First-principles data

Calculations on the (112̄0) YSi₂ surface [P6/mmm] (t_film = 10.2 Å) with GGA-PBE (remark: doubtful: it includes the strain energy of another functional's geometry) yield a surface energy of 0.6 J/m².
With GGA-PBEsol, we obtain for PbSi₅Ge₆ [Cm] an energy of formation of 0.1 eV per atom.